DFT results

| formula | case | functional | remark | initial-state contribution to the O 1s binding energy shift from the average over O atoms in the defect-free film [eV] | O 1s binding energy shift without final-state effects, relative to the same atom in the absence of the defect [eV] |
|---|---|---|---|---|---|
| InGaZnO₄ in a low-density amorphous state at 5.53 g/cm³ | O atom (bonded to 1 Ga and 3 Zn; to 2 Ga and 2 Zn without the defect; 3.44 Å from the defect) at interstitial H (charge -1; as a hydroxyl; nearest metals In at 2.5 Å, Ga at 2.6 Å, In at 2.8 Å, In at 2.8 Å and Zn at 2.9 Å) | r²SCAN | not checked against measurements; a learned potential made the glass; it may ionize in a larger cell; metals trap two of the electrons, and in HSE06 such forms are almost never as stable as charge +1; without the cell's charged background, about 0.2 eV higher per unit of positive charge; with the core hole its sign may differ | -0.33 | -0.83 |